Calculated properties

| crystal | system | method | remark | result |
|---|---|---|---|---|
| conversion of surface-bound CO to surface C and surface O on iridium (111) already carrying 3.9 CO per square nanometre | 1.03 nm² cell | harmonic transition-state theory on rev-vdW-DF2 | this method missed its lab check on clean surfaces' barriers | log10 of the forward rate constant in s⁻¹ (200 °C) -20.7; log10 of the forward rate constant in s⁻¹ (300 °C) -15.0; log10 of the forward rate constant in s⁻¹ (400 °C) -11.0; log10 of the backward rate constant in s⁻¹ (300 °C, per site at unit coverages) -3.9; log10 of the reaction probability per collision from the gas (300 °C, if the layer doesn't block it) -14.7 |
| HCHO* → HCO* + H* reaction on toluene-precovered (1.1 toluene/nm²) Mo(110) | 1.75 nm² cell | harmonic transition-state theory on rev-vdW-DF2 | this method missed its lab check on clean surfaces' barriers | log10 of the forward rate constant in s⁻¹ (200 °C) 10.0; log10 of the forward rate constant in s⁻¹ (300 °C) 10.6; log10 of the forward rate constant in s⁻¹ (400 °C) 11.0; log10 of the backward rate constant in s⁻¹ (300 °C, per site at unit coverages) 5.5 |
| CH<sub>3</sub>OH* dissociation to CH<sub>2</sub>OH* + H* on CH<sub>2</sub>CHCH<sub>2</sub>/Rh(211) with 2.8 CH<sub>2</sub>CHCH<sub>2</sub> species/nm² | 1.07 nm² cell | harmonic transition-state theory on rev-vdW-DF2 | this method missed its lab check on clean surfaces' barriers | log10 of the forward rate constant in s⁻¹ (200 °C) 6.2; log10 of the forward rate constant in s⁻¹ (300 °C) 7.3; log10 of the forward rate constant in s⁻¹ (400 °C) 8.1; log10 of the backward rate constant in s⁻¹ (300 °C, per site at unit coverages) 6.7 |
| cleavage of SiH(CH<sub>3</sub>)<sub>3</sub>* into Si(CH<sub>3</sub>)<sub>3</sub>* and H* on the (0001) face of ruthenium predosed with 3.1 Me-amd per square nanometre | 1.59 nm² cell, Me-amd: N,N'-dimethylacetamidinate | harmonic transition-state theory on rev-vdW-DF2 | this method missed its lab check on clean surfaces' barriers; the barrier may be too high, as the path starts above the reactants' lowest state; may be too fast, as any rise to the separated fragments isn't counted | log10 of the forward rate constant in s⁻¹ (200 °C) -2.3; log10 of the forward rate constant in s⁻¹ (300 °C) -0.2; log10 of the forward rate constant in s⁻¹ (400 °C) 1.2; log10 of the reaction probability per collision from the gas (300 °C, if the layer doesn't block it) -12.9 |